DFT results

PBEsol run on SrI2 (strontium iodide) (No. 61), (010) surface plane, slab thickness = 7.6 Å finished: surface energy γ = 0.13 J m-2